## parallel bilayer of MgCl2 on GaS midway between AbbA BcA and AbbA CaB stacking, stacking sequence read from the bottom up, capital letters denote anions, lattice-matched by strain
optB86b-vdW results
remark: not checked against measurements
energy relative to AbbA BcA stacking: 10.68 meV per unit cell
interlayer spacing between the facing atomic planes: 3.235 Å
electrostatic potential step (vacuum above minus below): 95.3 mV

## bilayer of ZrSSe (S-Zr-Se from the bottom) on GaSe midway between AbbA BcA and AbbA CaB stacking, stacking sequence read from the bottom up, capital letters denote anions, lattice-matched by strain
LDA results
remark: not checked against measurements
energy relative to AbbA BcA stacking: 23.04 meV per unit cell
interlayer spacing between the facing atomic planes: 3.080 Å
electrostatic potential step (vacuum above minus below): -146.9 mV